## orthorhombic lutetium zirconium oxide (Lu2ZrO5) (space group Cmcm), conduction electrons
r²SCAN + spin-orbit coupling results
600 K Seebeck coefficient when doped to 1e+18 carriers per cubic centimeter: -498 μV K⁻¹
600 K Seebeck coefficient when doped to 1e+19 carriers per cubic centimeter: -303 μV K⁻¹
600 K Seebeck coefficient when doped to 1e+20 carriers per cubic centimeter: -133 μV K⁻¹
600 K Seebeck coefficient when doped to 1e+21 carriers per cubic centimeter: -80 μV K⁻¹

## trigonal magnesium tantalum oxide (MgTa2O6) (space group P321), hole carriers
r²SCAN + spin-orbit coupling results
600 K Seebeck coefficient when doped to 1e+18 carriers per cubic centimeter: 836 μV K⁻¹
600 K Seebeck coefficient when doped to 1e+19 carriers per cubic centimeter: 637 μV K⁻¹
600 K Seebeck coefficient when doped to 1e+20 carriers per cubic centimeter: 439 μV K⁻¹
600 K Seebeck coefficient when doped to 1e+21 carriers per cubic centimeter: 240 μV K⁻¹

## rhombohedral silver tantalum oxide (Ag2Ta4O11) (space group R-3c), conduction electrons
HSE06 + spin-orbit coupling results
600 K Seebeck coefficient when doped to 1e+18 carriers per cubic centimeter: -636 μV K⁻¹
600 K Seebeck coefficient when doped to 1e+19 carriers per cubic centimeter: -441 μV K⁻¹
600 K Seebeck coefficient when doped to 1e+20 carriers per cubic centimeter: -264 μV K⁻¹
600 K Seebeck coefficient when doped to 1e+21 carriers per cubic centimeter: -114 μV K⁻¹

## trigonal K2SnAs2S6 (space group P-3), conduction electrons
HSE06 + spin-orbit coupling results
600 K Seebeck coefficient when doped to 1e+18 carriers per cubic centimeter: -496 μV K⁻¹
600 K Seebeck coefficient when doped to 1e+19 carriers per cubic centimeter: -301 μV K⁻¹
600 K Seebeck coefficient when doped to 1e+20 carriers per cubic centimeter: -130 μV K⁻¹

## orthorhombic mercury zinc sulfide (Hg2ZnS3) (space group Cmc21), hole carriers
HSE06 + spin-orbit coupling results
600 K Seebeck coefficient when doped to 1e+18 carriers per cubic centimeter: 636 μV K⁻¹
600 K Seebeck coefficient when doped to 1e+19 carriers per cubic centimeter: 439 μV K⁻¹
600 K Seebeck coefficient when doped to 1e+20 carriers per cubic centimeter: 249 μV K⁻¹
600 K Seebeck coefficient when doped to 1e+21 carriers per cubic centimeter: 102 μV K⁻¹

## AsSeS (space group C2/m), holes
r²SCAN + spin-orbit coupling results
remark: The undoped crystal's own electrons and holes change the coefficient by 10 μV/K or more up to 10¹⁹ per cm³ at 600 K and up to 10²⁰ at 900 K, and the second set's often at heavier doping and lower temperature too. Those values, of which some even have their sign reversed, hang on the gap, and on giving electrons and holes the same relaxation time. r2SCAN usually makes a gap too narrow. HSE06 gives these bands a gap of 0.69 eV
600 K Seebeck coefficient when doped to 1e+18 carriers per cubic centimeter: 41 μV K⁻¹
600 K Seebeck coefficient when doped to 1e+19 carriers per cubic centimeter: 370 μV K⁻¹
600 K Seebeck coefficient when doped to 1e+20 carriers per cubic centimeter: 324 μV K⁻¹
600 K Seebeck coefficient when doped to 1e+21 carriers per cubic centimeter: 145 μV K⁻¹

## rhombohedral InAsF6 (space group R-3), hole carriers
r²SCAN + spin-orbit coupling results
remark: The holes are so heavy that they may hop rather than move in bands, which the calculation assumes
600 K Seebeck coefficient when doped to 1e+18 carriers per cubic centimeter: 841 μV K⁻¹
600 K Seebeck coefficient when doped to 1e+19 carriers per cubic centimeter: 643 μV K⁻¹
600 K Seebeck coefficient when doped to 1e+20 carriers per cubic centimeter: 444 μV K⁻¹
600 K Seebeck coefficient when doped to 1e+21 carriers per cubic centimeter: 245 μV K⁻¹

## trigonal lanthanum silver zinc arsenide (LaAgZnAs2) (space group P3m1), hole carriers
r²SCAN + spin-orbit coupling results
remark: The undoped crystal's own electrons and holes change the coefficient by 10 μV/K or more up to 10¹⁸ per cm³ at 600 K and up to 10¹⁹ at 900 K, and the second set's often at heavier doping and lower temperature too. Those values hang on the gap, and on giving electrons and holes the same relaxation time. r2SCAN usually makes a gap too narrow. HSE06 gives these bands a gap of 0.71 eV
600 K Seebeck coefficient when doped to 1e+18 carriers per cubic centimeter: 470 μV K⁻¹
600 K Seebeck coefficient when doped to 1e+19 carriers per cubic centimeter: 315 μV K⁻¹
600 K Seebeck coefficient when doped to 1e+20 carriers per cubic centimeter: 158 μV K⁻¹
600 K Seebeck coefficient when doped to 1e+21 carriers per cubic centimeter: 81 μV K⁻¹

## ZnSnO3 (space group R-3c), electrons
HSE06 + spin-orbit coupling results
600 K Seebeck coefficient when doped to 1e+18 carriers per cubic centimeter: -395 μV K⁻¹
600 K Seebeck coefficient when doped to 1e+19 carriers per cubic centimeter: -205 μV K⁻¹
600 K Seebeck coefficient when doped to 1e+20 carriers per cubic centimeter: -66 μV K⁻¹

## rhombohedral strontium calcium vanadium oxide (Sr2CaV2O8) (space group R-3m), conduction electrons
HSE06 + spin-orbit coupling results
600 K Seebeck coefficient when doped to 1e+18 carriers per cubic centimeter: -752 μV K⁻¹
600 K Seebeck coefficient when doped to 1e+19 carriers per cubic centimeter: -554 μV K⁻¹
600 K Seebeck coefficient when doped to 1e+20 carriers per cubic centimeter: -356 μV K⁻¹
600 K Seebeck coefficient when doped to 1e+21 carriers per cubic centimeter: -163 μV K⁻¹

## monoclinic Rb2TeSe4 (space group C2/m), conduction electrons
HSE06 + spin-orbit coupling results
600 K Seebeck coefficient when doped to 1e+18 carriers per cubic centimeter: -625 μV K⁻¹
600 K Seebeck coefficient when doped to 1e+19 carriers per cubic centimeter: -428 μV K⁻¹
600 K Seebeck coefficient when doped to 1e+20 carriers per cubic centimeter: -236 μV K⁻¹
600 K Seebeck coefficient when doped to 1e+21 carriers per cubic centimeter: -93 μV K⁻¹

## monoclinic Sn2P2S6 (space group Pc), hole carriers
r²SCAN + spin-orbit coupling results
600 K Seebeck coefficient when doped to 1e+18 carriers per cubic centimeter: 719 μV K⁻¹
600 K Seebeck coefficient when doped to 1e+19 carriers per cubic centimeter: 521 μV K⁻¹
600 K Seebeck coefficient when doped to 1e+20 carriers per cubic centimeter: 324 μV K⁻¹
600 K Seebeck coefficient when doped to 1e+21 carriers per cubic centimeter: 133 μV K⁻¹

## orthorhombic calcium magnesium zinc fluoride (CaMg2ZnF8) (space group Cmmm), conduction electrons
HSE06 + spin-orbit coupling results
600 K Seebeck coefficient when doped to 1e+18 carriers per cubic centimeter: -506 μV K⁻¹
600 K Seebeck coefficient when doped to 1e+19 carriers per cubic centimeter: -310 μV K⁻¹
600 K Seebeck coefficient when doped to 1e+20 carriers per cubic centimeter: -133 μV K⁻¹

## tetragonal Zn2OSe (space group I-42d), conduction electrons
r²SCAN + spin-orbit coupling results
600 K Seebeck coefficient when doped to 1e+18 carriers per cubic centimeter: -330 μV K⁻¹
600 K Seebeck coefficient when doped to 1e+19 carriers per cubic centimeter: -152 μV K⁻¹
600 K Seebeck coefficient when doped to 1e+20 carriers per cubic centimeter: -47 μV K⁻¹

## C6H3Li2N3O7 (space group P21), electrons
HSE06 + spin-orbit coupling results
600 K Seebeck coefficient when doped to 1e+18 carriers per cubic centimeter: -744 μV K⁻¹
600 K Seebeck coefficient when doped to 1e+19 carriers per cubic centimeter: -545 μV K⁻¹
600 K Seebeck coefficient when doped to 1e+20 carriers per cubic centimeter: -347 μV K⁻¹
600 K Seebeck coefficient when doped to 1e+21 carriers per cubic centimeter: -152 μV K⁻¹

## triclinic Li3Ga(BO3)2 (space group P-1), conduction electrons
HSE06 + spin-orbit coupling results
600 K Seebeck coefficient when doped to 1e+18 carriers per cubic centimeter: -524 μV K⁻¹
600 K Seebeck coefficient when doped to 1e+19 carriers per cubic centimeter: -328 μV K⁻¹
600 K Seebeck coefficient when doped to 1e+20 carriers per cubic centimeter: -148 μV K⁻¹
600 K Seebeck coefficient when doped to 1e+21 carriers per cubic centimeter: -37 μV K⁻¹